Q: What does RPBE on rescaled r2SCAN geometries give for an isolated 1.17 nm thick (001) slab of tantalum arsenide (TaAs) (I4$_{1}$md, no. 109) (8 atomic layers thick, inequivalent surfaces, Ta-terminated top covered by an ordered fluorine overlayer at 8.4 atoms nm⁻², T = 300 K, current ∥ the more conductive in-plane ⟨100⟩ axis) (remark: not checked against measurements)?
A: The ballistic conductance per width is 5.87 G₀/nm, the ballistic conductance per cross-sectional area is 0.384 ×10¹⁵ S/m², the ratio to the bulk's ballistic conductance per area is 9.49 and the ratio to the bulk's conductivity (at the same constant relaxation time) is 7.41.

Task: estimate the r²SCAN result for an isolated 1.87 nm thick (110) slab of tantalum nitride (TaN) (Fm$\bar{3}$m, no. 225) (at 300 K, for charge transport in the [001] direction in a slab of 12 atomic planes) (remark: not checked against measurements; magnetic here, unlike the bulk, perhaps spuriously).
Answer: ballistic conductance per width (Fermi level shifted by -0.2 eV) 16.9 G₀/nm, ballistic conductance per width (Fermi level shifted by -0.1 eV) 15.8 G₀/nm, ballistic conductance per width (Fermi level shifted by +0.1 eV) 14.4 G₀/nm and ballistic conductance per width (Fermi level shifted by +0.2 eV) 13.5 G₀/nm

Q: What does RPBE on rescaled r2SCAN geometries give for an isolated 1.1 nm thick (100) slab of copper dialuminide (CuAl$_{2}$) (I4/mcm, no. 140) (11 atomic layers, Al termination on both faces, as-cut d$_{12}$ = 1.09 Å to the subsurface Al layer, ordered Cl overlayer on the top face, coverage 3.5 atoms nm⁻², T = 300 K, I ∥ [001]) (remark: not checked against measurements; partly reconstructed from the ideal cut)?
A: The ballistic conductance per width (Fermi level shifted by -0.2 eV) is 12.5 G₀/nm, the ballistic conductance per width (Fermi level shifted by -0.1 eV) is 12.8 G₀/nm, the ballistic conductance per width (Fermi level shifted by +0.1 eV) is 11.3 G₀/nm and the ballistic conductance per width (Fermi level shifted by +0.2 eV) is 10.7 G₀/nm.

Q: What does RPBE on rescaled r2SCAN geometries give for an isolated 1.24 nm thick (111) slab of titanium disilicide (TiSi$_{2}$) (Fddd, no. 70) (a<b<c axis convention, 20 atomic layers, both sides ending in Si with the cut 0.28 Å above the next Si layer, ordered layer of adsorbed O (4.4 atoms/nm²) on the top surface, evaluated at 300 K for current along [10$\bar{1}$]) (remark: not checked against measurements; partly reconstructed from the ideal cut)?
A: The ballistic conductance per width (Fermi level shifted by -0.2 eV) is 6.88 G₀/nm, the ballistic conductance per width (Fermi level shifted by -0.1 eV) is 6.20 G₀/nm, the ballistic conductance per width (Fermi level shifted by +0.1 eV) is 5.19 G₀/nm and the ballistic conductance per width (Fermi level shifted by +0.2 eV) is 4.61 G₀/nm.

Task: estimate the r2SCAN on rescaled PBEsol geometries result for a free-standing 1.19 nm thick (0001) film of Co (P63/mmc) (6 atomic layers, with 9.6 F atoms/nm² adsorbed in an ordered layer on the top face, 300 K, current along [11-20]) (remark: not checked against measurements).
Answer: ballistic conductance per width (Fermi level shifted by -0.2 eV) 12.9 G₀/nm, ballistic conductance per width (Fermi level shifted by -0.1 eV) 12.6 G₀/nm, ballistic conductance per width (Fermi level shifted by +0.1 eV) 13.3 G₀/nm and ballistic conductance per width (Fermi level shifted by +0.2 eV) 13.9 G₀/nm

Task: estimate the r²SCAN result for an isolated 0.5 nm thick (100) slab of Al$_{2}$Sc (Fd$\bar{3}$m, no. 227) (5 atomic layers, Al-terminated on both faces, 300 K, current along the more conductive in-plane <110> axis) (remark: not checked against measurements).
Answer: ballistic conductance per width 3.24 G₀/nm, ballistic conductance per cross-sectional area 0.498 ×10¹⁵ S/m², ratio to the bulk's ballistic conductance per area 0.916 and ratio to the bulk's conductivity (at the same constant relaxation time) 1.48

Task: estimate the RPBE on rescaled r2SCAN geometries result for an isolated 1.19 nm thick (10$\bar{1}$0) slab of rhenium (Re) (P6$_{3}$/mmc, no. 194) (conduction along [0001] at 300 K, 10 layers of atoms, each face ending in Re and cut 0.80 Å above the layer beneath) (remark: not checked against measurements).
Answer: ballistic conductance per width (Fermi level shifted by -0.2 eV) 17.1 G₀/nm, ballistic conductance per width (Fermi level shifted by -0.1 eV) 17.4 G₀/nm, ballistic conductance per width (Fermi level shifted by +0.1 eV) 15.6 G₀/nm and ballistic conductance per width (Fermi level shifted by +0.2 eV) 15.7 G₀/nm

Task: estimate the PBEsol + non-self-consistent spin-orbit coupling on rescaled r2SCAN geometries result for a free-standing 1.48 nm thick (11-20) film of Pd2Al3 (P-3m1) (7 atomic layers, 300 K, current along [0001]) (remark: not checked against measurements).
Answer: ballistic conductance per width (Fermi level shifted by -0.2 eV) 9.92 G₀/nm, ballistic conductance per width (Fermi level shifted by -0.1 eV) 9.85 G₀/nm, ballistic conductance per width (Fermi level shifted by +0.1 eV) 9.42 G₀/nm and ballistic conductance per width (Fermi level shifted by +0.2 eV) 9.16 G₀/nm

Q: What does RPBE on rescaled r2SCAN geometries give for a free-standing 0.44 nm thick (100) film of OsSi (Pm-3m) (3 atomic layers, both faces Si-terminated, 300 K, current along [010]) (remark: not checked against measurements)?
A: The ballistic conductance per width (Fermi level shifted by -0.2 eV) is 5.94 G₀/nm, the ballistic conductance per width (Fermi level shifted by -0.1 eV) is 4.84 G₀/nm, the ballistic conductance per width (Fermi level shifted by +0.1 eV) is 4.65 G₀/nm and the ballistic conductance per width (Fermi level shifted by +0.2 eV) is 4.43 G₀/nm.

Q: What does r²SCAN give for a free-standing 1.68 nm thick (100) film of PdSi (Pnma) (24 atomic layers, both faces Si-terminated and cut 0.97 Å above the next Pd layer, 300 K, current along [001]) (remark: not checked against measurements)?
A: The ballistic conductance per width is 7.76 G₀/nm, the ballistic conductance per cross-sectional area is 0.359 ×10¹⁵ S/m², the ratio to the bulk's ballistic conductance per area is 0.785 and the ratio to the bulk's conductivity (at the same constant relaxation time) is 0.474.

Q: What does r²SCAN give for an isolated 5.08 nm thick (100) slab of titanium nitride (TiN) (Fm$\bar{3}$m, no. 225) (at 300 K, for charge transport in the [011] direction in a slab of 24 atomic planes) (remark: not checked against measurements)?
A: The ballistic conductance per width is 79.7 G₀/nm, the ballistic conductance per cross-sectional area is 1.21 ×10¹⁵ S/m², the ratio to the bulk's ballistic conductance per area is 0.967 and the ratio to the bulk's conductivity (at the same constant relaxation time) is 0.927.

Q: What does r²SCAN give for a free-standing 1.43 nm thick (001) film of Ru2Al3 (I4/mmm) (10 atomic layers, both faces Al-terminated and cut 1.26 Å above the next Ru layer, 300 K, current along [010]) (remark: not checked against measurements)?
A: The ballistic conductance per width is 9.09 G₀/nm, the ballistic conductance per cross-sectional area is 0.493 ×10¹⁵ S/m², the ratio to the bulk's ballistic conductance per area is 1.01 and the ratio to the bulk's conductivity (at the same constant relaxation time) is 1.10.

Task: estimate the PBEsol on rescaled r2SCAN geometries result for an isolated 5.01 nm thick (100) slab of iridium (Ir) (Fm$\bar{3}$m, no. 225) (at 300 K, for charge transport in the [011] direction in a slab of 26 atomic planes) (remark: not checked against measurements).
Answer: ballistic conductance per width 110 G₀/nm, ballistic conductance per cross-sectional area 1.71 ×10¹⁵ S/m², ratio to the bulk's ballistic conductance per area 0.838 and ratio to the bulk's conductivity (at the same constant relaxation time) 0.728

Q: What does RPBE on rescaled r2SCAN geometries give for an isolated 1.65 nm thick (101) slab of diplatinum silicide (Pt$_{2}$Si) (I4/mmm, no. 139) ([1$\bar{1}$$\bar{1}$] transport at 300 K, 15 atomic layers, two Pt-terminated surfaces with an as-cut outer Pt–Si interlayer distance of 0.82 Å) (remark: not checked against measurements)?
A: The ballistic conductance per width (Fermi level shifted by -0.2 eV) is 10.6 G₀/nm, the ballistic conductance per width (Fermi level shifted by -0.1 eV) is 10.9 G₀/nm, the ballistic conductance per width (Fermi level shifted by +0.1 eV) is 10.7 G₀/nm and the ballistic conductance per width (Fermi level shifted by +0.2 eV) is 10.5 G₀/nm.

Task: estimate the PBEsol + non-self-consistent spin-orbit coupling on rescaled r2SCAN geometries result for an isolated 0.67 nm thick (100) slab of niobium phosphide (NbP) (I4$_{1}$md, no. 109) (4 atomic planes, ordered array of 2.6 H adatoms per nm² on the upper surface, at 300 K, current flow in the [010] direction) (remark: not checked against measurements).
Answer: ballistic conductance per width 3.75 G₀/nm, ballistic conductance per cross-sectional area 0.437 ×10¹⁵ S/m², ratio to the bulk's ballistic conductance per area 7.51, ratio to the bulk's conductivity (at the same constant relaxation time) 3.75 and ratio to the clean film's ballistic conductance (along the same crystal direction) 0.921

Task: estimate the r²SCAN result for a free-standing 2.94 nm thick (0001) film of Ta2N (P-3m1) (18 atomic layers, both faces Ta-terminated and cut 1.26 Å above the next N layer, 300 K, current along [1-100]) (remark: not checked against measurements).
Answer: ballistic conductance per width (Fermi level shifted by -0.2 eV) 18.6 G₀/nm, ballistic conductance per width (Fermi level shifted by -0.1 eV) 19.0 G₀/nm, ballistic conductance per width (Fermi level shifted by +0.1 eV) 20.9 G₀/nm and ballistic conductance per width (Fermi level shifted by +0.2 eV) 21.7 G₀/nm